First-principles data

1. rhombohedral C5Hf8 in #166, in the unit cell of Ti8C5: DFT (LDA) density of states N(E) averaged over approximately EF ± 0.4 eV 0.374 states/eV per atom
2. trigonal ordered Sn0.25Si1.25Ge0.5C in #156, (10-10) biaxial strain, ε∥ = +3%, ε⊥ = 0: GFN1-xTB (tight binding) density of states N(E) averaged over approximately EF ± 0.4 eV 0.112 states/eV per atom, strain energy per atom 24.73 meV atom⁻¹, half-trace of the in-plane stress tensor (compression negative) 8.052 GPa
3. trigonal C3NbTaTi in #164, P-3m1-ordered, unlike-pair fraction 33%: DFT-PBE density of states N(E) averaged over approximately EF ± 0.4 eV 0.335 states/eV per atom, energy relative to the P3m1 ordering 0.565 meV atom⁻¹
4. trigonal ordered TiW0.5Mo0.5S4 in #156: rev-vdW-DF2 density of states N(E) averaged over approximately EF ± 0.4 eV 0.198 states/eV per atom
5. monoclinic C3Hf2V in #12, under uniaxial strain of -1% in the [010] direction: DFT-PBE density of states N(E) averaged over approximately EF ± 0.4 eV 0.371 states/eV per atom, strain energy per atom 1.558 meV atom⁻¹, longitudinal stress in uniaxial tension (+) or compression (−) -4.450 GPa
6. monoclinic ordered Ta1.5Nb1.5CN2 in #8, ε_biax = +1% in the (001) plane: DFT-PBEsol density of states N(E) averaged over approximately EF ± 0.4 eV 0.337 states/eV per atom, strain energy per atom 4.062 meV atom⁻¹, half-trace of the in-plane stress tensor (compression negative) 6.093 GPa
7. orthorhombic Co5Ge4Ni3 in #25: vdW-DF density of states N(E) averaged over approximately EF ± 0.4 eV 0.875 states/eV per atom, maximum local spin moment 0.001 Bohr magnetons
8. monoclinic Se6TaTe2W3 in #6: DFT-r2SCAN (remark: doubtful) density of states N(E) averaged over approximately EF ± 0.4 eV 0.256 states/eV per atom
9. AuCu2Bi3 in P-3m1, on the lattice of AuCu2Sn3: LDA (VWN) density of states N(E) averaged over approximately EF ± 0.4 eV 0.384 states/eV per atom
10. orthorhombic ordered Ta1.5Nb0.5Se5 in #25: DFT-r2SCAN density of states N(E) averaged over approximately EF ± 0.4 eV 0.389 states/eV per atom
11. orthorhombic O8Ru3Ti in #71, (001) biaxial strain, ε∥ = +1.6%, ε⊥ = 0: PBE+D2 density of states N(E) averaged over approximately EF ± 0.4 eV 0.699 states/eV per atom
12. monoclinic CGeTe4 in #5, under 3 GPa pressure: WC density of states N(E) averaged over approximately EF ± 0.4 eV 0.383 states/eV per atom
13. hexagonal ordered Ta0.5Nb0.5C in #174: DFT-r2SCAN density of states N(E) averaged over approximately EF ± 0.4 eV 0.479 states/eV per atom
14. Ru2PdNiSi8 in P2/m: DFT (LDA) density of states N(E) averaged over approximately EF ± 0.4 eV 0.358 states/eV per atom
15. trigonal As2B2InP in #156: DFT-PBEsol density of states N(E) averaged over approximately EF ± 0.4 eV 0.267 states/eV per atom
16. PtNi3GeSi in P3m1: vdW-DF2 density of states N(E) averaged over approximately EF ± 0.4 eV 0.470 states/eV per atom
17. orthorhombic Mo2Si4Ta3Zr3 in #38: DFT-PBEsol density of states N(E) averaged over approximately EF ± 0.4 eV 0.643 states/eV per atom
18. monoclinic HfN3TiZr in #12: DFT-r2SCAN density of states N(E) averaged over approximately EF ± 0.4 eV 0.303 states/eV per atom
19. filled skutterudite Fe4Sb12Sr: r²SCAN+rVV10 (remark: doubtful) density of states N(E) averaged over approximately EF ± 0.4 eV 0.372 states/eV per atom, spin polarization P close to the Fermi level -80.39 %
20. monoclinic Si2TaTi in #6, under 2.5 GPa pressure: DFT-PBEsol density of states N(E) averaged over approximately EF ± 0.4 eV 0.531 states/eV per atom
21. Fe2GeS4 in Fd-3m, -1.6% biaxial strain in the (001) plane: DFT-PBEsol density of states N(E) averaged over approximately EF ± 0.4 eV 0.558 states/eV per atom, strain energy per atom 4.491 meV atom⁻¹, half-trace of the in-plane stress tensor (compression negative) -2.741 GPa
22. trigonal BrCu2Sb in #156, under 0.5 GPa pressure: DFT (LDA) density of states N(E) averaged over approximately EF ± 0.4 eV 0.389 states/eV per atom
23. TaRuN2 in P-6, at 1.5 GPa: DFT-PBE density of states N(E) averaged over approximately EF ± 0.4 eV 0.650 states/eV per atom
24. cubic platinum diantimonide (PtSb2) in #205, in the unit cell of AuSb2: PW91 density of states N(E) averaged over approximately EF ± 0.4 eV 0.304 states/eV per atom
25. tetragonal C3N4Ti7 in #107, under 4.5 GPa pressure: LAK density of states N(E) averaged over approximately EF ± 0.4 eV 0.311 states/eV per atom
26. monoclinic ordered HfSbTe0.5Se0.5 in #11, under 3 GPa pressure: AM05 density of states N(E) averaged over approximately EF ± 0.4 eV 0.445 states/eV per atom
27. monoclinic N7Ti6Zr in #12, ε_biax = -0.8% in the (001) plane: optB88-vdW density of states N(E) averaged over approximately EF ± 0.4 eV 0.413 states/eV per atom
28. hP12-WB2 in P63/mmc, +1% biaxial strain in the (10-10) plane: DFT (LDA) density of states N(E) averaged over approximately EF ± 0.4 eV 0.292 states/eV per atom
29. cubic gallium antimonide (GaSb) in #205: DFT-r2SCAN density of states N(E) averaged over approximately EF ± 0.4 eV 0.127 states/eV per atom
30. monoclinic HfN6Nb5 in #12, under uniaxial strain of -2.4% in the [100] direction: DFT-r2SCAN density of states N(E) averaged over approximately EF ± 0.4 eV 0.328 states/eV per atom
31. hexagonal Co6MgSi6 in #191, in the unit cell of MgCo6Ge6: DFT-r2SCAN density of states N(E) averaged over approximately EF ± 0.4 eV 0.512 states/eV per atom
32. orthorhombic Co4NiSi10 in #71, ε_biax = -1.6% in the (001) plane: DFT (LDA) density of states N(E) averaged over approximately EF ± 0.4 eV 0.289 states/eV per atom